Computed values

low-density a-InGaZnO₄ (ρ = 5.24 g/cm³), Ga atom (neighbours O at 1.85, 1.87 and 1.89 Å; nearest metal Zn at 2.84 Å; 1.78 Å from the defect) with the most spin in its sphere at an O vacancy (charge +1; the missing O was bonded to 2 Ga and 1 Zn; nearest metals Zn at 1.8 Å, Ga at 1.8 Å, Ga at 2.8 Å, Ga at 3.7 Å and In at 3.9 Å) by LAK on r2SCAN geometries (remark: a learned potential made the glass; this form is never the stable one in HSE06) => net s spin on the atom (in its PAW sphere) 0.111 electrons, net p spin on the atom (in its PAW sphere) 0.109 electrons, net d spin on the atom (in its PAW sphere) 0.001 electrons
amorphous In-Ga-Zn oxide (In:Ga:Zn = 2:1:3), O atom (neighbours Zn at 2.01 Å (which has 4 O), In at 2.18 Å (4 O), In at 2.22 Å (5 O), In at 2.25 Å (6 O); 3.3 Å from the defect) at an O vacancy (charge +1; the missing O was bonded to 2 In and 2 Zn; nearest metals Zn at 2.0 Å, In at 2.1 Å, In at 2.4 Å, Zn at 2.8 Å and In at 3.4 Å) by LAK on r2SCAN geometries (remark: a learned potential made the glass; it may ionize in a larger cell; this form is never the stable one in HSE06) => net s spin on the atom (in its PAW sphere) 0.012 electrons, net p spin on the atom (in its PAW sphere) 0.060 electrons